DFT results

AgAuAl2Te4 (space group I-42m) | r2SCAN+rVV10 | average Ag Bader charge 0.13 e | average Au Bader charge -0.24 e | average Al Bader charge 1.96 e | average Te Bader charge -0.96 e
Rb4NaNp3O12 (space group I4/mmm) | r2SCAN+U | magnetic moment per atom 0.0 μB per atom
intermetallic DyIrIn (space group P-62m) | DFT-r2SCAN | electric field gradient Vzz at In -3.26 ×10²¹ V/m² | η of the EFG at In 1 | size of the In NMR quadrupolar coupling CQ 60.9 MHz | In NQR frequency ν_NQR (highest line) 9.28 MHz
Zr3Co7Ni2 (space group R-3m) | DFT-r2SCAN | plasma energy ħω_p 2.91 eV | Fermi-surface rms average of vF 2.88 ×10⁵ m/s | ρλ 18.2 ×10⁻¹⁶ Ω m² | lowest Drude plasma frequency 2.82 eV | ωp,max 2.96 eV | product of resistivity and electron mean free path along the most favourable axis 16.6 ×10⁻¹⁶ Ω m²
Rb6Si2O7 (space group P21/c) | DFT-r2SCAN | second-order elastic constant C46 1.4 GPa
CaLaMg2Ni (space group P4/mmm) | DFT-r2SCAN | bulk modulus K 40 GPa
intermetallic Tb6Ni2Ga (space group Immm) | DFT-r2SCAN | interband part of Im ε(ω) at a photon energy of 0.5 eV 63 | interband part of Im ε(ω) at a photon energy of 0.75 eV 51 | interband part of Im ε(ω) at a photon energy of 1 eV 39 | interband part of Im ε(ω) at a photon energy of 1.25 eV 33 | interband part of Im ε(ω) at a photon energy of 1.5 eV 26 | interband part of Im ε(ω) at a photon energy of 2 eV 19
barium neodymium manganese oxide Ba5Nd8Mn4O21 (space group I4/m) | r2SCAN+U | G 53.1 GPa | E 138 GPa | negative ratio of transverse to axial strain 0.30 | volumetric mass density 6.61 g/cm^3 | B 114 GPa | universal anisotropy 0.26
LuCuSeS (space group P3m1) | r2SCAN shifted to the HSE06 gap | n(E ⊥ c) at 589 nm 3.02 | RI at 589 nm (along c) 2.94
Si(SO4)2 (space group C2/m) | r2SCAN+rVV10 | ∂Eg/∂p -8.1 meV/GPa | calculated change in band gap per unit volumetric strain 0.14 eV | calculated volume deformation potential of the minimum direct band gap -0.06 eV | B 17.1 GPa
intermetallic Ca5PdPt2 (space group I4/mcm) | DFT-r2SCAN | bulk modulus K 46 GPa
C26H24N2O4 (space group P-1) | r2SCAN+rVV10 | electric field gradient Vzz at N -7.50 ×10²¹ V/m² | η of the EFG at N 0.16 | size of the N NMR quadrupolar coupling CQ 3.71 MHz | N NQR frequency ν_NQR (highest line) 2.93 MHz